DFT results

[DFT-r2SCAN] IrO2 (P42/mnm, no. 136), vacancy-assisted vanadium migration, substitutional on the Ir site, paired with V_Ir: Bader charge of V (at the transition state) = 2.26 e, magnetic moment of V (at the transition state) = 0.02 μB, relaxation volume (at the transition state) = 0.3 Å³, shortest V-O distance (at the transition state) = 1.69 Å
[r²SCAN+rVV10] hydroxylated m-ZrO2 (001) surface, bridging OH density 7.5 nm⁻², following replacement of 1.9 OH nm⁻² by Br, reaction OH(surface) + 1/2 Br2(g) → Br(surface) + 1/2 O2(g) + 1/2 H2(g), cell area 1.07 nm² (remark: not checked against measurements): mean reaction energy (from zero up to this coverage) = 1.92 eV
[DFT-HSE06] bixbyite In2O3 (Ia-3, no. 206), Br_O defect, charge +2, spin 1/2, about C1 symmetry, nucleus: In with 6 O at 2.11 to 2.27 Å, 2.27 Å from the atom with the most spin: quadrupole coupling eQVzz/h of ¹¹⁵In = 158 MHz, field-gradient asymmetry η = 0.67, net spin on the atom (in its Voronoi cell) = -0.006 electrons, net s spin on the atom (in its PAW sphere) = -0.003 electrons, net p spin on the atom (in its PAW sphere) = -0.004 electrons
[DD-r²SCAN] cubic diamond (C), O_C defect, M_tot = 0 μ_B at q = 0, M_tot = 1 μ_B at q = -1 (remark: the spin is unsure; may be a broken-symmetry spin state): mass-weighted displacement ΔQ between the charge states (0/-1) = 0.64 amu^½ Å, largest displacement of an atom between the charge states (0/-1) = 0.14 Å
[r²SCAN+rVV10//rev-vdW-DF2] SiH3SiH2 adsorbed on Ru/Si-terminated CsCl-type RuSi(110) precovered with 3.1 PF3 per nm², A = 0.97 nm² (remark: the same calculation in rev-vdW-DF2 missed its lab check on clean surfaces; an adsorbate has partly split): formation energy (against SiH4(g) and H2(g)) = -2.18 eV
[TASK on r²SCAN geometries] Si3Ge:Sb (P-4m2, [Sb] = 1.9×10²⁰ cm⁻³, 1.56% of Ge sites), neutral dopants arranged periodically in an ordered alloy, fixed undoped r2SCAN cell, without spin-orbit interaction (remark: not checked against measurements): band velocity relative to the undoped band's (corrected for the array's band folding, at the Fermi surface) = 1.01, spectral weight kept by the unfolded band (at the Fermi surface) = 96 %, share of the band on Sb (at the Fermi surface) = 2.3 %, share of the band on the replaced atom before doping (at the Fermi surface) = 0.6 %
[DFT-r2SCAN] amorphous mixed oxide of indium, gallium and zinc in the atomic proportions 10:1:1, O atom (bonded to 4 In; 3.97 Å from the defect) at interstitial H (charge -1; as a hydroxyl; nearest metals Ga at 2.5 Å, In at 2.7 Å, In at 2.9 Å, In at 2.9 Å and In at 2.9 Å) (remark: not checked against measurements; a learned potential made the glass; metals trap two of the electrons, and in HSE06 such forms are almost never as stable as charge +1; without the cell's charged background, about 0.2 eV higher per unit of positive charge; with the core hole its sign may differ): initial-state O 1s binding-energy shift (relative to its element's mean in the defect-free film) = 0.16 eV, initial-state O 1s binding-energy shift (relative to the same atom without the defect) = 0.05 eV
[DFT-r2SCAN] baddeleyite-type HfO2, Ta_Hf-H_i, N↑ − N↓ equivalent to 0 μB at q = +2 and 1 μB at q = +1, higher-lying local minimum at q = +1 (remark: one charge is never the lowest (negative U); the pair isn't bound at some charges; the host also self-traps holes; such barriers missed their lab check, and real ones can be far lower): classical capture barrier from the configuration-coordinate curves (hole capture at charge +1) = 2.19 eV
[DFT-r2SCAN] CuAl2 (I4/mcm, no. 140), unsupported (100) film with a thickness of 1.1 nm, made, 11 atomic layers, Al termination on both faces, as-cut d12 = 1.09 Å to the subsurface Al layer, ordered Cl overlayer on the top face, coverage 3.5 atoms nm⁻² (remark: not checked against measurements; partly reconstructed from the ideal cut): adsorption energy per Cl atom (against ½ Cl2, negative if bound, without zero-point energy) = -2.69 eV
[B2GP-PLYP-D3(BJ)//ωB97X-D3(BJ)] the gas-phase dissociative electron attachment e⁻ + Hf(SiH3)(NMe2)3 → Hf(SiH3)(NMe2)2⁻ + NMe2 (remark: not checked against measurements; a ground state's spin is unsure): thermochemical threshold energy at 0 K = 4.19 eV
[r²SCAN on HSE06 geometries] beta-Ga2O3, Al_Ga-Zn_Ga, charge 0, spin 1/2, on the Ga site with 4 O at a mean 1.84 Å and the Ga site with 6 O at a mean 2.00 Å, about C1 symmetry, nucleus: Ga with 6 O at 1.93 to 2.09 Å, 3.43 Å from the atom with the most spin (remark: the isotropic part lacks core polarization; in a test radical the isotropic part was over 25% off the all-electron value): isotropic ⁶⁹Ga hyperfine coupling a = -20.0 MHz, axial ⁶⁹Ga hyperfine coupling b (A∥ = a + 2b) = 0.40 MHz
[PBE0-D3(BJ) on r²SCAN+rVV10 geometries] borophosphosilicate glass (BPSG) with 3 B and 2 P atoms per 14 Si atoms (Si28B6P4O75 cell), reaction B-O + CH3OH → B-OCH3 + H-O of one molecule with one B-O bond, attack on the B of one BO3 unit, at a 1.35 Å bond selected for a low-lying product, leaving O shared by 1 B and 1 Si at an angle of 155° (remark: the glass is a bond-switching model): theoretical gap of the cell at Γ (before the molecule comes) = 7.81 eV, theoretical gap of the cell at Γ (with the molecule beside it, before it reacts) = 7.84 eV, theoretical gap of the cell at Γ (in the product) = 7.75 eV
[PBEsol on r²SCAN geometries] interstitial Ge in H-free amorphous SiOC at 9% C, charge state q = +2, electron chemical potential at midgap, average over the cells' most stable sites (remark: not checked against measurements; the glass is a bond-switching model): solution energy (against bulk Ge) = 2.64 eV, solution energy (against a free Ge atom) = -1.51 eV
[DFT-r2SCAN] amorphous In-Zn oxide (In:Zn = 5:1), O atom (neighbours In at 2.14 Å (which has 5 O), In at 2.15 Å (3 O), Zn at 2.19 Å (5 O), In at 2.34 Å (6 O); 3.02 Å from the defect) at an O vacancy holding one H (charge 0; as H on metal; the missing O was bonded to 4 In; nearest metals In at 1.8 Å, In at 2.4 Å, In at 2.7 Å, In at 2.7 Å and Zn at 3.4 Å) (remark: a learned potential made the glass; it may ionize in a larger cell; this form is never the stable one in HSE06): net s spin on the atom (in its PAW sphere) = 0.004 electrons, net p spin on the atom (in its PAW sphere) = 0.042 electrons
[r²SCAN+rVV10] Hf(NMe2)4 adsorbed on bare Re(0001), coverage 0.95 per nm², intact: shortest bond from adsorbate N to surface Re = 2.31 Å, largest change in Hf-N bond length on adsorption = 0.097 Å, largest change in C-H bond length on adsorption = 0.016 Å, largest change in C-N bond length on adsorption = 0.015 Å
[optB86b-vdW on r²SCAN geometries] Ru2Al3 (I4/mmm, no. 139), Sc_Al defect, lowest of the nonequivalent sites, elemental-reference or zero-vacancy-energy bounds for the rich limits, equilibrium with other compounds disregarded (remark: not checked against measurements): solution energy (Ru-rich, Sc from bulk Sc) = -1.18 eV, solution energy (Al-rich, Sc from bulk Sc) = -0.07 eV
[DFT-r2SCAN] corundum (Al2O3), La_Al-v_O, defect charge of +2: Bader charge of O (mean over 2 atoms 3.6 Å from the defect's centre) = -1.67 e, Bader charge of O (one atom 3.7 Å from the defect's centre, the lower in value of 2 sorts there) = -1.69 e, Bader charge of O (one atom 3.7 Å from the defect's centre, the higher in value of 2 sorts there) = -1.58 e, Bader charge of O (one atom 3.8 Å from the defect's centre) = -1.70 e, Bader charge of O (one atom 3.9 Å from the defect's centre) = -1.66 e, Bader charge of Al (one atom 4.3 Å from the defect's centre) = 2.50 e
[DFT-HSE06] O_i at the a-SiO2/a-InGaZnO4 interface (model no. 2), 6.3 Å into the amorphous InGaZnO4 from interface 2, bonded to 1 Ga + 1 In + 1 Zn at charge +2, bonded to 1 Ga + 1 In + 1 Zn at charge -2 (remark: one site in one model; the glass itself may hold the carrier; this method missed its lab check; includes rebonding): mass-weighted displacement ΔQ between the charge states (+2/+1) = 19.3 amu^½ Å
[RPBE//r²SCAN+rVV10] clean SrO-terminated (001) surface of tetragonal SrTiO3, etch step SOCl2(g) → Cl (on 4 Sr) + SOCl (on 1 O and 3 Sr), with the surface's Ti-O, Sr-O, Sr-O and Sr-O parted (SOCl2 breaking its S-Cl bond), cell area 1.21 nm² (remark: not checked against measurements): reaction energy (from the separated reactants to the product) = -4.14 eV
[PBEsol (partly with r²SCAN force constants) + T-matrix and Boltzmann transport] ZnInGaO4 (R3m, no. 160), O vacancy, ordered cell, site: O, coordination: 3 Ga + 1 Zn, defect charge: 0, directional avg. (remark: the same calculation in r2SCAN missed its lab check; the real, disordered material conducts heat much less well; a lower structure may have been missed; this charge state may not be the stable one): threshold defect concentration (lowering the lattice thermal conductivity at 300 K by 10%) = 6.3e+19 cm⁻³
[RPBE] a single W adatom on Ru(0001) with Ga in a quarter of its top layer (remark: the same calculation in r2SCAN+rVV10 missed its lab check on metal adatoms; the added element's arrangement is assumed): adsorption energy from the free atom (negative if bound) = -6.126 eV
[ωB97X-D3(BJ)] the gas-phase reaction Si(OCH3)3(CH2CH2CH3) + SiCl(OSiH3)3 → SiCl(OCH3)2(CH2CH2CH3) + Si(OCH3)(OSiH3)3, second reactant: a molecular model of a chloride; surface modeled: silica: Si-Cl distance (new bond in the first product) = 2.07 Å, Si-Cl Mayer bond order (new bond in the first product) = 1.10, Hirshfeld charge on the Si in the first product = 0.47 e, Si-O distance (new bond in the second product) = 1.62 Å, Si-O Mayer bond order (new bond in the second product) = 1.24, Hirshfeld charge on the Si at the reaction site in the second product = 0.60 e
[ωB97M-V/SMD//B3LYP-D4] NH3-promoted Si–N hydrolysis of the silicon nitride model cluster Si(NH2)(OH)2-NH2 in water, associative pathway, 3 additional explicit waters, etchant concentration 1 mol/L (remark: this method missed its lab check; ωB97M-V's Si-N barriers are far below those from measured etch rates): Gibbs energy barrier at 25 °C (largest rise from the reactants or any minimum reached first) = 51.5 kJ/mol, log10 of the Eyring rate per bond in s⁻¹ (25 °C, 1 mol/L of etchant) = 3.8, log10 of the second-order Eyring rate constant per bond in L mol⁻¹ s⁻¹ (25 °C, dilute limit) = 3.8
[transition-state theory with Eckart tunneling on ωB97M-V//ωB97X-D3(BJ)] the gas-phase insertion SiCl(CH3)3 + GeH2 → CH3GeH2SiCl(CH3)CH3 (remark: this method missed its lab check on rates; may be far slower at low pressure): log10 of the reaction probability per collision (100 °C, high-pressure limit) = -16.8, log10 of the reaction probability per collision (200 °C, high-pressure limit) = -14.3, log10 of the reaction probability per collision (300 °C, high-pressure limit) = -12.7, log10 of the reaction probability per collision (400 °C, high-pressure limit) = -11.5